Computed values

[MACE-MPA-0 (machine-learned potential)] MgBeZnTe3 in Imm2: highest zone-centre vibration of the computed cell = 474.9 cm⁻¹
[rSCAN] ordered In0.6Ga0.4As0.8Sb0.2 in No. 160, at 1.5 GPa: calculated band gap = 0.00 eV
[DFT-LDA] ZnCuRbSe2 in No. 67 (remark: doubtful): hole mass (harmonic mean over directions) = 0.956 m_e
[MS-PBEl] ordered Sr0.75Ca0.25S in No. 65: calculated band gap = 3.02 eV